{"compound": "gas-phase dissociative ionization e⁻ + AlMe(OiPr) → Al(OiPr) + CH3⁺ + 2 e⁻", "method": "B2GP-PLYP-D3(BJ)//ωB97X-D3(BJ)", "remark": "not checked against measurements", "thermochemical threshold E_th(0 K) [eV]": 11.12}
{"compound": "tetragonal (P42/nmc) HfO2 with Co on 6.25% of the cation sites and compensating vacancies on 3.12% of the O sites", "system": "stress-free, one quasi-random Hf30Co2O62 cell", "method": "r2SCAN+rVV10", "remark": "the tetragonal cell is distorted, and is tetragonal only on average", "ECN(Co)": 5.0, "mean bond length around Co [Å]": 2.062, "ECN(Hf)": 6.7, "mean bond length around Hf [Å]": 2.132, "ECN(O)": 3.4, "mean bond length around O [Å]": 2.130}
{"compound": "second activated complex formed as F⁻ breaks the Sc–N bond of Sc(OH)2(H2O)-NHSc(OH)2(H2O) (a cluster mimicking ScN) in aqueous solution", "system": "3 further explicit waters, etchant at 1 mol/L, a path on which the metal first binds the new group; at this point: Sc-N breaks and H transfer", "method": "ωB97M-V/SMD//B3LYP-D4", "Wiberg bond order (WBO) of the scandium–nitrogen bond to the leaving group": 0.14, "IAO partial charge of the central Sc [e]": 1.38, "net atomic charge of the leaving N from IAO population analysis [e]": -1.02}
{"compound": "CH2C(CH2)N on Ni/Si-terminated NiSi(111)", "method": "rev-vdW-DF2", "remark": "the surface itself rearranges", "minimum bond length from adsorbed-species carbon to surface silicon [Å]": 1.97, "minimum bond length from adsorbed-species nitrogen to surface silicon [Å]": 1.76, "minimum bond length from adsorbed-species nitrogen to surface nickel [Å]": 1.96, "C-H bond length of the adsorbed species [Å]": 1.10, "maximum C-C bond length within the adsorbate [Å]": 1.48, "C-N bond length of the adsorbed species [Å]": 1.31}
{"compound": "interstitial Mo in amorphous Ti42Si8N50", "system": "atom relaxed after insertion at the largest voids, unweighted mean over sites", "method": "r2SCAN meta-GGA", "remark": "a learned potential made the glass", "Bader charge of Mo at rest [e]": 0.82, "atoms-in-molecules (AIM) volume of Mo at its stable site [Å3]": 15.8, "magnetic moment of Mo at rest [μ_B]": 0.0, "first-neighbour distance of the Mo atom at its local energy minimum [Å]": 2.06}
{"compound": "CH2 adsorbed on the W(110) surface", "method": "rev-vdW-DF2", "sum of net atomic Bader charges over the adsorbate [e]": -0.83, "work-function difference between the surface with and without the adsorbate, one adsorbate per 1.14 nm² [eV]": -0.18, "highest harmonic wavenumber of the adsorbate [cm^-1]": 2994}
{"compound": "pseudomorphic Ni/Ag(110)", "method": "RPBE", "remark": "the same calculation in r2SCAN+rVV10 missed its lab check on wetting; two layers have merged into one denser, buckled layer", "formation energy per atom of monolayer 2 relative to the unstrained bulk metal [eV]": 0.58, "formation energy per atom of monolayer 3 relative to the unstrained bulk metal [eV]": -0.07}
{"compound": "first transition state in the aqueous cleavage of the Si-N bond of Si(OSi(OH)3)(OH)2-NHSiH3 (a cluster model of nitride with silica on it) by HF with H3O⁺", "system": "3 further explicit waters, etchant at 1 mol/L, its parts already together, associative path; at this point: Si-F forms", "method": "B3LYP-D4/C-PCM", "Si-N bond distance (bond to the leaving group) [Å]": 1.869, "magnitude of the imaginary vibrational frequency [cm^-1]": 164, "Si-F distance (forming bond) [Å]": 2.355, "angle between the forming bond and the leaving-group bond [deg]": 173}
{"compound": "GaN(0001) with OH and H2O coadsorbed in a 3:1 ratio and occupying all top-layer Ga sites", "system": "band of the O-H stretch of hydrogen-bonded OH2 bonded to Ga (the 4th highest in wavenumber of 5 such; 2 modes per cell), 1.0 nm² supercell", "method": "DFT (PBEsol)", "remark": "not checked against measurements; the slab has an unscreened polarization field; rough, from few k-points", "infrared band strength per cell, summed over the two in-plane axes [km/mol]": 4100}
{"compound": "CH2C(O)CHNC* dissociation into CH2C(CH)O* and CN* on Cu(111)", "method": "harmonic transition-state theory on optB88-vdW//rev-vdW-DF2", "remark": "the same calculation in rev-vdW-DF2 missed its lab check on barriers", "base-10 logarithm of the forward reaction rate constant in s⁻¹ at 200 °C": 1.6, "base-10 logarithm of the forward reaction rate constant in s⁻¹ at 300 °C": 3.8, "base-10 logarithm of the forward reaction rate constant in s⁻¹ at 400 °C": 5.3, "log10 of the reverse rate coefficient in s⁻¹ per surface site at 300 °C, for unit coverages of the reacting species": 5.6}
{"compound": "Ru(EtCp)2 adsorbed on bare Si0.5Ge0.5(100), with buckled dimers (p(2×2))", "system": "molecular adsorption, coverage 0.82 nm⁻²", "method": "r2SCAN+rVV10", "remark": "this method missed its lab check; partly dissociated, with a bond stretched by over 18%; one random arrangement of the alloy", "E_slab+ads − E_slab − E_ads,free [eV]": -1.30}
{"compound": "Co (cobalt)", "space_group": "Fm-3m", "system": "O at a vacancy trap site, ferromagnetic phase, 5 Co in the first coordination shell of O", "method": "RPBE", "remark": "rough, from a coarse k-mesh", "V_rel [Å3]": 3.7}
{"compound": "unimolecular decomposition HC3N⁻ → H⁻ + NCCC in vacuum", "system": "parent molecule: cyanoacetylene", "method": "ωB97M-V//ωB97X-D3(BJ)", "remark": "not checked against measurements", "0 K dissociation energy [eV]": 5.30}
{"compound": "(0001) surface of β-Si3N4 terminated by NH2 (6.0 nm⁻²) and NH (6.0 nm⁻²)", "system": "etch step (*N)HfF3 + H2O(g) → *NH + HfF3(OH)(g) (H2O breaking the last Hf-N back bond; once the site has reacted with 2 HF; Hf in place of the reacting Si atom; the site also has a dative bond to *NH2), 1.50 nm² supercell", "method": "HSE06-D3(BJ)//r2SCAN+rVV10", "remark": "not checked against measurements", "E_ads = E(surface + reactant) − E(surface) − E(reactant) [eV]": -0.40, "E_rxn (non-interacting products minus non-interacting reactants) [eV]": 1.13, "energy of the adsorbed products relative to the separated reactants [eV]": -0.73, "desorption energy E_des of the volatile product [eV]": 1.86}
{"compound": "orthorhombic Pca2_1 HfO2 with Al and Ti on 12.5% and 6.25% of the cation sites and compensating V_O on 3.12% of the O sites", "system": "fully relaxed, single Hf26Al4Ti2O62 SQS", "method": "r2SCAN meta-GGA", "remark": "not checked against measurements; the polar phase is strongly distorted", "unit-cell dimension a [Å]": 5.245, "unit-cell dimension along the b axis [Å]": 4.962, "c [Å]": 5.040}
{"compound": "decomposition of surface-bound CCHCHCHCCHC to surface-bound CCHCCHCHCC and hydrogen adatom on Ru(10-11)", "method": "rev-vdW-DF2", "d(C–H) at the transition state for the bond being cleaved [Å]": 1.69, "magnitude of the TS imaginary frequency with the slab atoms held fixed [cm^-1]": 889, "net charge on the adsorbate at the saddle point (Bader partitioning) [e]": -1.59, "change in forward activation energy on including zero-point energy [eV]": -0.16}
{"compound": "a-InZnO (In:Zn = 5:1)", "system": "In atom (neighbours O at 2.00, 2.06, 2.10, 2.18 and 2.33 Å; nearest metal In at 3.24 Å; 2.87 Å from the defect) at interstitial H (charge +1; as a hydroxyl; nearest metals In at 2.5 Å, In at 2.6 Å, In at 2.7 Å, In at 2.9 Å and In at 3.0 Å)", "method": "r2SCAN meta-GGA", "remark": "not checked against measurements; a learned potential made the glass; without the cell's charged background, about 0.2 eV higher per unit of positive charge; with the core hole its sign may differ", "In 1s XPS binding energy shift (initial-state approximation) referenced to the mean of all In sites in the defect-free film [eV]": 0.15, "initial-state contribution to the In 1s binding energy shift, referenced to the same atom with no defect present [eV]": 0.36}
{"compound": "Ga2O3 in the amorphous state", "system": "H atom (neighbours Ga at 1.52 Å (which has 4 O); nearest O at 2.39 and 2.40 Å) at interstitial H (charge -1; as H on metal; nearest metals Ga at 1.5 Å, Ga at 2.9 Å, Ga at 2.9 Å, Ga at 3.0 Å and Ga at 3.3 Å)", "method": "HSE06 on r2SCAN geometries", "remark": "such values missed their lab check, which had only other elements; a learned potential made the glass; usually not the lowest form at this charge", "C_Q (e²qQ/h) of ²H [MHz]": 0.083, "EFG tensor asymmetry": 0.04}
{"compound": "amorphous In-Ga-Zn-O (In:Ga:Zn = 1:1:2)", "system": "In atom (bonded to 6 O at 2.13 to 2.23 Å), no defects, quench #4", "method": "HSE06 on r2SCAN geometries", "remark": "such values missed their lab check, which had only other elements; a learned potential made the glass", "QCC C_Q for In-115 [MHz]": -78}
{"compound": "cyclo[CH2CH2CH2CH2CH2CH] adsorbed on Pt(111)", "method": "RPBE//rev-vdW-DF2", "remark": "the same calculation in rev-vdW-DF2 missed its lab check", "E_form using CH4 gas and H2 gas as references [eV]": 5.62}
{"compound": "a-InGaZnO4 (low density, 5.24 g/cc)", "system": "Ga atom (bonded to 4 O; 3.34 Å from the defect) at interstitial H (charge +1; as a hydroxyl; nearest metals In at 2.6 Å, Zn at 2.7 Å, Zn at 2.7 Å, Zn at 2.7 Å and Ga at 3.3 Å)", "method": "r2SCAN meta-GGA", "remark": "not checked against measurements; a learned potential made the glass; without the cell's charged background, about 0.2 eV higher per unit of positive charge; with the core hole its sign may differ", "Ga 1s XPS binding energy shift (initial-state approximation) referenced to the mean of all Ga sites in the defect-free film [eV]": 0.01, "initial-state contribution to the Ga 1s binding energy shift, referenced to the same atom with no defect present [eV]": 0.05}
{"compound": "OH-terminated α-Al2O3(0001) with a bridging-OH coverage of 15.3 per nm²", "system": "reaction O-H* + O-SiH3* → (O)2SiH2* + H2 (later ligand exchange; following O-H* + SiH3(NiPr2) → O-SiH3* + HNiPr2; the grafted Si is bonded to one O of the surface), surface cell area 1.37 nm²", "method": "r2SCAN+rVV10", "E_ZPE(TS) − E_ZPE(initial state) [eV]": -0.11, "zero-point energy correction to the reaction energy to the separated products [eV]": -0.23}
{"compound": "(Y, F) co-doped rutile TiO2 with 1 Y replacing Ti and 1 F replacing O in 8 formula units", "system": "energetically most favorable arrangement found, stress-free monoclinic cell (Cm), referred to ideal rutile axes with a ≤ b", "method": "DFT-LDA", "remark": "not checked against measurements; undoped rutile TiO2 comes out much too soft; includes local shifts around the defects", "average polar displacement of Ti along a [Å]": 0.041, "mean polar off-centring of titanium along the b axis [Å]": 0.041, "average Ti polar off-centering along c [Å]": 0.005, "point-charge polarization with formal ionic charges [μC/cm2]": 10.7}
{"compound": "Mo(NH2)F6 adsorbed on the Mo/N-terminated (001) surface of β-Mo2N", "method": "r2SCAN+rVV10//rev-vdW-DF2", "remark": "the same calculation in rev-vdW-DF2 missed its lab check; may include the slab's own magnetism", "ΔE_f [Mo(s), HF(g), NH3(g), H2(g) reference] [eV]": -7.06}
{"compound": "gaseous RuOBr4", "system": "name: tetrabromooxoruthenium", "method": "ωB97X-D3(BJ)", "ruthenium–oxygen distance [Å]": 1.595, "distance from central Ru to ligand Br [Å]": 2.381, "min ∠Br-Ru-Br [deg]": 84, "widest Br–Ru–Br angle [deg]": 142, "Br–Ru–O interatomic angle [deg]": 109}
{"compound": "the gas-phase dissociative ionization e⁻ + MoCp2Me2 → MoCpMe2⁺ + Cp + 2 e⁻", "method": "ωB97M-V//ωB97X-D3(BJ)", "remark": "not checked against measurements; a ground state's spin is unsure", "thermochemical threshold E_th(0 K) [eV]": 9.87}
{"compound": "Pt2Si (diplatinum silicide)", "space_group": "I4/mmm", "system": "interstitial platinum (Pt(i)), non-split, open-site interstitial, lowest E_f of those found", "method": "RPBE + dilute-defect thermodynamics", "remark": "not checked against measurements", "effective formation energy at 300 °C in the stoichiometric crystal [eV]": 2.56, "apparent defect formation energy at 300 °C, 0.2 at.% excess Pt [eV]": 2.04, "apparent defect formation energy at 300 °C, 0.2 at.% excess Si [eV]": 3.45}
{"compound": "nickel–arsenic neutral-atom pair in isolation", "system": "lowest-lying electronic state obtained", "method": "scalar-relativistic r2SCAN", "highest occupied one-electron energy level at an internuclear separation of 0.25 Å [eV]": -6.26, "highest occupied one-electron energy level at an internuclear separation of 0.3 Å [eV]": -6.38, "highest occupied one-electron energy level at an internuclear separation of 0.35 Å [eV]": -3.78, "highest occupied one-electron energy level at an internuclear separation of 0.4 Å [eV]": -2.89, "highest occupied one-electron energy level at an internuclear separation of 0.45 Å [eV]": -2.92, "highest occupied one-electron energy level at an internuclear separation of 0.5 Å [eV]": -3.42}
{"compound": "LaF3(0001) facet", "system": "reaction La(hfac)2* + F* + Hhfac(g) → La(hfac)3* + HF(g) at a top La atom (originally bonded to 9 F), surface unit cell of 1.33 nm²", "method": "r2SCAN+rVV10", "remark": "not checked against measurements; a state may be metastable; crowded by its periodic images", "reaction energy for uptake of the ligand [eV]": 0.40}
{"compound": "4H-silicon carbide", "space_group": "P6_3mc", "system": "magnesium incorporated on the carbon sublattice (Mg(C)), neutral defect at the C k site of the 4H polytype, off-site Mg after relaxation (similar to a vacancy–interstitial pair), isotropic average", "method": "PBEsol (partly with r2SCAN force constants) + T-matrix and Boltzmann transport", "remark": "the same calculation in r2SCAN missed its lab check; from a small supercell, whose images affect the defect strongly", "threshold defect concentration (10% decrease in lattice thermal conductivity κ_lat, 300 K) [cm^-3]": 2e+18, "threshold defect concentration (50% decrease in lattice thermal conductivity κ_lat, 300 K) [cm^-3]": 3.4e+19}
{"compound": "alpha-quartz silica", "space_group": "P3_221", "system": "interstitial silicon (Si(i)), lowest-energy configuration for each charge state", "method": "HSE06 hybrid DFT", "remark": "a doubtful state; the supercell may bias an open shell's anisotropy; depends on the cell's size; not checked against measurements", "formation energy shift per percent of tensile biaxial (001) strain, q = +1, at E_F = E_V [meV/%]": -129, "lowest slope of formation energy vs. tensile strain among defect orientations, uniaxial stress along [100], charge +1, Fermi level at the valence band maximum [meV/%]": -95, "strain coefficient of the formation energy (tension positive) for uniaxial loading along [100] with free lateral relaxation, most positive over orientations, charge +1, Fermi level at E_V [meV/%]": -1}
{"compound": "gaseous Si(SiH3)", "system": "name: (silyl)silicon", "method": "ωB97M-V//ωB97X-D3(BJ)", "IE_ad [eV]": 7.49}